## CdAlSbTe (R3m), point defect Zn_Cd, 1 in 7
GAM results
ΔE_sub: 0.1 eV

## AgCu3 (P4/mmm)
HSE12 results
density of electronic states g(E) within roughly 0.2 eV on either side of the Fermi level: 0.215 states/eV per atom

## VMoTaO₆ (100) (P-42₁m), 7.1 Å film
DFT (r2SCAN) results
magnetic moment per atom: 0.2 μB per atom

## ordered Hf₀.₄Zr₀.₆C (100) (C2/m), 9.5 Å film
DFT (r2SCAN) results
avg. NN distance r_NN: 2.199 angstrom
geometric slab thickness excluding atomic radii: 8.246 angstrom
smallest interatomic separation: 2.139 angstrom

## RuSb (010) (Pnma), 9.5 Å film
OFR2 results
remark: doubtful: it includes the strain energy of another functional's geometry
surface energy σ: 1.7 J m⁻²

## FeCo₂Ge₂ (Pmma), point defect Sb_Ge (9-fold site), 12.5% Sb
DFT (r2SCAN) results
lattice parameter a: 5.016 angstrom
cell parameter along the b axis: 3.800 angstrom
c lattice constant: 6.839 angstrom
average distance from the dopant site to its 9 nearest neighbors: 2.621 angstrom
change in average atomic volume: 2.968 %

## Sr₄Ag₄Te₃SBr₄ (I4mm)
PET-OMAD-S (machine-learned potential) results
Θ_D (elastic): 151.5 K

## LaPTe (Pnma), (010) surface, 4.0 Å film
DFT-PBEsol results
IP: 5.1 eV